DFT results

| compound | symmetry | case | theory | result |
|---|---|---|---|---|
| Lu4Rh7Ge6 | Im-3m | neutral Lu self-interstitial (Lu_i), supercell size: 34 atoms | DFT (r2SCAN) | DOS within ~0.4 eV of EF 0.335 states/eV per atom |
| Rb2GeAs2 | Ibam | neutral As-site vacancy (V_As), 30-atom cell, chemical potentials of the pure elements | DFT (r2SCAN) | formation energy 1.78 eV |